Simulation summary

ωB97M-V/SMD//B3LYP-D4 predicts that the transition state in the aqueous cleavage of the Ta-N bond of TaO(OH)2-NHTaO(OH)2 (a cluster model of the oxidised surface of a nitride of Ta) by OH⁻ (3 further explicit waters, etchant at 1 mol/L, hydrolysis; at this point: Ta-N breaks) has a Wiberg index of the scissile Ta–N bond to the leaving group of 0.07.

r2SCAN molecular dynamics predicts that the recoil ejection of MgF from the surface of initially bare MgO(100), with O replaced by 2 F at 11.4 per nm² (single trajectory, E_recoil = 13.8 eV, whole-group kick of MgF (shared ligands counted) outward along the normal, 4 Mg-F + 1 F-Mg anchoring bonds, Mg depth 0.45 Å below the highest atom, 1.41 nm² cell at 0 K) has a magnetic moment summed over the atomic spheres of the MgF at 6.96 fs of 0.00 μB, a magnetic moment summed over the atomic spheres of the MgF at 14.26 fs of 0.00 μB, a magnetic moment summed over the atomic spheres of the MgF at 20.67 fs of 0.00 μB, a magnetic moment summed over the atomic spheres of the MgF at 28.68 fs of 0.00 μB, a magnetic moment summed over the atomic spheres of the MgF at 38.25 fs of 0.00 μB and a magnetic moment summed over the atomic spheres of the MgF at 49.17 fs of 0.00 μB.

PBEsol with a finer k-mesh on r2SCAN+rVV10 geometries predicts that a shorted capacitor of polar (Pca21) ZrO2 (001) between C-ended TaC(111) electrodes (8 cation planes thick, rock-salt TaC strained to fit the film, abrupt single-domain model, polarization counted from cubic fluorite) (remark: the same calculation in r2SCAN+rVV10 missed its lab check; an electrode reconstructed; includes any change in the interface's bonding) has a Φn(P away from electrode) − Φn(P toward electrode) of -0.36 eV.

r2SCAN on r2SCAN+rVV10 geometries predicts that an N atom (bonded to H, N and C) of intact adsorbed benzotriazole on fluorinated monoclinic HfO2(-111), with 18.3 F per nm² (coverage 0.76 per nm²) (remark: the surface is metastable, as it has a lower form; a bond of the surface opens) has a net Bader charge of the nitrogen atom in the ground state of -0.81 e, a QTAIM charge of N in the presence of the core hole, including the hole's charge of -0.95 e and a ΔN_Bader of the adsorbate (core-hole state minus ground state, overestimates charge transfer) of 0.15.